Computed values

[r2SCAN+U] Co3RuO6 [R3]: atomic volume = 9.9 Å3/atom
[diffusion Monte Carlo on cohesion (with LDA's fixed nodes)] Be3As2 [I-42d]: cohesive energy E_coh from diffusion quantum Monte Carlo = 3.33 eV/atom